Calculated properties

Task: estimate the SG4 result for an Au-on-Ti substitution (AuTi) (7-fold site) in monoclinic B4 Ti3 in C2/m (1 out of 15).
Answer: mean density of states in a window of roughly ±0.4 eV centred on E$_{F}$ 0.360 states/eV per atom

Q: What does r²SCAN+SOC give for a Ti-on-Pt substitution (TiPt) (next to 2 Cu and 10 Pt) in cubic Cu1 Pt7 in Fm$\bar{3}$m (1 out of 28)?
A: The mean density of states in a window of roughly ±0.4 eV centred on E$_{F}$ is 0.934 states/eV per atom.

Q: What does HSEsol give for a Hf-on-Sc substitution (HfSc) in trigonal B6 Sc2 Ti1 in P$\bar{3}$1m (1 out of 12)?
A: The mean density of states in a window of roughly ±0.4 eV centred on E$_{F}$ is 0.204 states/eV per atom.

Q: What does LDA give for tetragonal Co1 In5 Yb1 in P4/mmm (remark: doubtful)?
A: The mean density of states in a window of roughly ±0.4 eV centred on E$_{F}$ is 0.496 states/eV per atom.

Task: estimate the PBEsol+SOC result for cubic Fe1 Ga6 Y2 in Fm$\bar{3}$m.
Answer: mean density of states in a window of roughly ±0.4 eV centred on E$_{F}$ 0.462 states/eV per atom, maximum atom-resolved spin moment 1.571 Bohr magnetons and maximum on-site orbital magnetic moment (absolute value) 0.083 Bohr magnetons

Q: What does r2SCAN give for hexagonal Pd3 Pt3 Ti2 in P6$_{3}$/mmc?
A: The mean density of states in a window of roughly ±0.4 eV centred on E$_{F}$ is 0.356 states/eV per atom.

Q: What does HSE06 give for tetragonal Ir3 Si2 Ta1 in P4/mmm?
A: The mean density of states in a window of roughly ±0.4 eV centred on E$_{F}$ is 0.342 states/eV per atom.

Task: estimate the HSE06 result for a neutral native La interstitial (La$_{i}$) in tetragonal La2 Mg1 Rh4 Si3 in P$\bar{4}$m2 (periodic cell with 30 atoms).
Answer: mean density of states in a window of roughly ±0.4 eV centred on E$_{F}$ 0.381 states/eV per atom

Q: What does HSE06 give for a neutral Au vacancy in PdAu2Sn2 in C2/c (30-atom cell)?
A: The mean density of states in a window of roughly ±0.4 eV centred on E$_{F}$ is 0.317 states/eV per atom.

Q: What does HSE06 give for a Si-on-C substitution (SiC) (site 2 of 2) in monoclinic C3 Ga2 Hf5 in C2/m (1 out of 9)?
A: The mean density of states in a window of roughly ±0.4 eV centred on E$_{F}$ is 0.232 states/eV per atom.

Q: What does PBEsol give for a neutral S vacancy defect (VS) (next to 1 Sn and 2 Ta) in a sheet of S8 Sn2 Ta1 Ti1 (periodic cell with 36 atoms)?
A: The mean density of states in a window of roughly ±0.4 eV centred on E$_{F}$ is 0.279 states/eV per atom.

Q: What does HSE06 give for orthorhombic Al16 Pd7 W1 in Fmmm (two dopants in close proximity)?
A: The mean density of states in a window of roughly ±0.4 eV centred on E$_{F}$ is 0.314 states/eV per atom.

Task: estimate the HISS result for a Rb-on-Ba substitution (RbBa) (10-fold site) in tetragonal Ba2 Ga1 Pd1 Rh1 in P4/nmm (25% Rb doping).
Answer: mean density of states in a window of roughly ±0.4 eV centred on E$_{F}$ 0.367 states/eV per atom

Q: What does vdW-DF-C09 give for a neutral Ta vacancy defect (VTa) in tetragonal Cu3 Ta1 Zn2 in P4/mmm (periodic cell with 24 atoms)?
A: The mean density of states in a window of roughly ±0.4 eV centred on E$_{F}$ is 0.457 states/eV per atom.

Q: What does PBEsol give for triclinic C7 Hf5 Ti2 in P$\bar{1}$?
A: The mean density of states in a window of roughly ±0.4 eV centred on E$_{F}$ is 0.156 states/eV per atom.

Task: estimate the HSE12 result for a Zn-on-Ni substitution (ZnNi) in cubic Al1 Ni2 Sc1 in Fm$\bar{3}$m (1 out of 16).
Answer: mean density of states in a window of roughly ±0.4 eV centred on E$_{F}$ 0.374 states/eV per atom

Q: What does PBEsol give for Tl substituting for In in Ti5In2 in C2/m (1 in 8)?
A: The mean density of states in a window of roughly ±0.4 eV centred on E$_{F}$ is 1.153 states/eV per atom.

Task: estimate the AM05 result for monoclinic Cu2 Hf1 P2 in C2/m.
Answer: mean density of states in a window of roughly ±0.4 eV centred on E$_{F}$ 0.157 states/eV per atom

Q: What does PBEsol give for a Hg-on-In substitution (HgIn) in hexagonal C2 Hf4 In1 Mg1 in P$\bar{6}$m2 (1 out of 4)?
A: The mean density of states in a window of roughly ±0.4 eV centred on E$_{F}$ is 0.518 states/eV per atom.

Task: estimate the optPBE-vdW result for Cd substituting for Ti in Ti2Ag in I4/mmm (1 in 18).
Answer: mean density of states in a window of roughly ±0.4 eV centred on E$_{F}$ 0.847 states/eV per atom

Q: What does r2SCAN give for merenskyite (PdTe$_{2}$)?
A: The mean density of states in a window of roughly ±0.4 eV centred on E$_{F}$ is 0.471 states/eV per atom.

Task: estimate the optB88-vdW result for a neutral native Sr interstitial (Sr$_{i}$) in tetragonal Ge2 Sn1 Sr2 in P4/mbm (periodic cell with 30 atoms) (remark: doubtful: the cell's symmetry or starting geometry may have kept it from a lower structure).
Answer: mean density of states in a window of roughly ±0.4 eV centred on E$_{F}$ 0.389 states/eV per atom

Task: estimate the r2SCAN result for orthorhombic Au1 Hf4 Zn3 in Pmm2.
Answer: mean density of states in a window of roughly ±0.4 eV centred on E$_{F}$ 0.785 states/eV per atom

Task: estimate the HISS result for a neutral Ga interstitial in In4Ga2N5As in P1 (24-atom cell) (remark: doubtful: a label or description may not fit the structure that was computed).
Answer: mean density of states in a window of roughly ±0.4 eV centred on E$_{F}$ 0.111 states/eV per atom

Q: What does r2SCAN give for tetragonal Ag3 Ba2 Mg1 Sn4 in P$\bar{4}$m2?
A: The mean density of states in a window of roughly ±0.4 eV centred on E$_{F}$ is 0.405 states/eV per atom.

Q: What does HSE06 give for a Se-on-C substitution (SeC) in rhombohedral Al1 C1 Ti3 in R$\bar{3}$m (1 out of 7)?
A: The mean density of states in a window of roughly ±0.4 eV centred on E$_{F}$ is 0.543 states/eV per atom.

Q: What does r2SCAN give for a neutral Ga-on-Ni antisite (GaNi) in tetragonal Ga5 Ni1 Sc1 in P4/mmm (periodic cell with 28 atoms)?
A: The mean density of states in a window of roughly ±0.4 eV centred on E$_{F}$ is 0.338 states/eV per atom.

Q: What does HSE06 give for a neutral Ga-on-Si antisite (GaSi) in hexagonal Ba1 Ca1 Ga2 Si2 in P6$_{3}$/mmc (periodic cell with 36 atoms)?
A: The mean density of states in a window of roughly ±0.4 eV centred on E$_{F}$ is 0.321 states/eV per atom.

Q: What does LDA give for trigonal Nb1 S7 Se1 W3 in P3m1?
A: The mean density of states in a window of roughly ±0.4 eV centred on E$_{F}$ is 0.209 states/eV per atom.

Task: estimate the r2SCAN result for Sc4CSeS2 in Cmmm.
Answer: mean density of states in a window of roughly ±0.4 eV centred on E$_{F}$ 0.320 states/eV per atom, Hill shear modulus 79.57 GPa, Young's modulus (Voigt–Reuss–Hill average) 192.6 GPa, energy relative to the composition-weighted average of Sc$_{4}$CSe$_{3}$ and Sc$_{4}$CS$_{3}$ in their Cmmm forms -31.27 meV/atom, Poisson's ratio (Hill) 0.210 and longitudinal sound speed in the polycrystalline material 7.298 km/s

Q: What does PBEsol give for orthorhombic Cu1 Mo1 Ru5 W1 in Amm2?
A: The mean density of states in a window of roughly ±0.4 eV centred on E$_{F}$ is 0.775 states/eV per atom and the energy relative to the composition-weighted average of W$_{2}$Ru$_{5}$Cu and Mo$_{2}$Ru$_{5}$Cu in their Amm2 forms is 0.111 meV/atom.

Q: What does r²SCAN+rVV10 give for a neutral Fe vacancy defect (VFe) (site 1 of 5) in orthorhombic B4 Fe7 Ni1 in Amm2 (periodic cell with 36 atoms)?
A: The mean density of states in a window of roughly ±0.4 eV centred on E$_{F}$ is 0.439 states/eV per atom, the spin polarization near E$_{F}$ is -40.12 %, the total spin moment per cell is 47.51 Bohr magnetons and the maximum atom-resolved spin moment is 2.709 Bohr magnetons.